Calculated properties

Compound; Symmetry; Method; 450 nm reflectance [%]; 550 nm reflectance [%]; 633 nm reflectance [%]; 650 nm reflectance [%]
Ca3Rh2Au; P4/mmm; r2SCAN; 58; 58; 63; 63
RhZn3; I4/mmm; r2SCAN; 41; 41; 43; 45
Hf3Ti3GaSb2; P-62m; r2SCAN; 40; 47; 53; 54
La2Cu3Ag; Fmmm; r2SCAN; 45; 54; 75; 77
Ni2HfGa; P6_3/mmc; r2SCAN; 43; 42; 41; 43
Ta2Cu; I4/mmm; r2SCAN; 56; 54; 55; 56
Ca2MgPd2; C2/c; r2SCAN; 43; 61; 69; 69
Y4Au2Zn; R-3m; r2SCAN; 31; 42; 52; 54
ScMgNiRh; F-43m; r2SCAN; 34; 51; 61; 62
SrSn2; R-3m; r2SCAN; 55; 52; 49; 48
Sr3Ga2GeSi; Imm2; r2SCAN; 46; 43; 41; 40
ordered Ni3Ge0.5Si0.5; P4/mmm; r2SCAN; 52; 60; 63; 64